Computed values

MgRuSi2O6 (space group C2/m) by DFT (r2SCAN) -> electron effective mass 2.84 m0
CsRb2Ir3S6 (space group Cm) by DFT (PBEsol) (remark: doubtful) -> electron effective mass 0.44 m0